Computed values

crystal & space group & theory & volume [Å³/atom] \\
\hline
tetragonal KRuP & No. 129 & r²SCAN+rVV10 & 27 \\